{"formula": "FeCoNiO₄", "sg": "No. 74", "xc": "r2SCAN0", "r²SCAN0 energy gap E_g [eV]": 2.83}
{"formula": "VMn₂F₆", "sg": "No. 146", "xc": "r2SCAN+U", "volumetric mass density [g/cc]": 3.66, "energy relative to competing phases [meV/atom]": 75}
{"formula": "SnAgTlTe₄", "sg": "No. 82", "xc": "HSE06", "calculated E_g (direct) [eV]": 0.62}
{"formula": "NiK₂F₄", "sg": "No. 139", "xc": "r2SCAN+U", "largest atom-resolved magnetic moment [Bohr magnetons]": 1.73, "net magnetization [T]": 0.00, "E(lowest non-FM order) − E(FM) [meV per magnetic atom]": -51, "experiment": "ordered moment 2 μB (NiK2F4 type, for Ni)"}
{"formula": "Sn₂Ca₂SrBa", "sg": "No. 31", "xc": "PBE", "volumetric mass density [g/cc]": 4.07, "cohesive energy of the solid [eV/atom]": 2.96}
{"formula": "Rh₃KB₂", "sg": "No. 191", "xc": "r²SCAN", "volume per atom [Å^3/atom]": 13.3}
{"formula": "MnLiSe₂", "sg": "No. 187", "xc": "r²SCAN", "largest atom-resolved magnetic moment [Bohr magnetons]": 4.07, "net magnetization [T]": 0.55, "modulus of the electron spin polarization P(E_F) [%]": 58, "E(lowest non-FM order) − E(FM) [meV per magnetic atom]": 37}
{"formula": "VCoKO₄", "sg": "No. 9", "xc": "r2SCAN+U", "calculated electronic band gap [eV]": 2.82}
{"formula": "NiMnSi", "sg": "No. 189", "xc": "r²SCAN", "volumetric mass density [g/cc]": 6.50, "energy relative to competing phases [meV/atom]": 6, "cohesive energy of the solid [eV/atom]": 4.71, "density of states at the Fermi energy [per eV per atom]": 0.24}
{"formula": "MgSrLi₂F₆", "sg": "No. 1", "xc": "HSE06", "volume per atom [Å^3/atom]": 12.9}
{"formula": "SbAsTe₂Se", "sg": "No. 160", "xc": "HSE06", "calculated electronic band gap [eV]": 0.74}
{"formula": "NiCuRb₂F₆", "sg": "No. 127", "xc": "r2SCAN+U", "largest atom-resolved magnetic moment [Bohr magnetons]": 1.74, "net magnetization [T]": 0.00, "E(lowest non-FM order) − E(FM) [meV per magnetic atom]": -44}